Computed values

Formula	Space group	Theory	Result
Nb₃Cr₃Ge₂	R32	PET-OMat-S (machine-learned potential)	min. optical phonon freq. at Γ (imag. as negative) 126.9 1/cm
AgNCO	P21/m	r2SCAN+D3(BJ)	calculated min. direct gap 3.458 eV